DFT results

Q: What does PBE give for NbAl2Ir (P4/mmm)?
A: The electronic density of states near the Fermi level (within about 0.2 eV) is 0.560 states/eV per atom and the Fermi-surface average of v_F is 4.790 10⁵ m/s.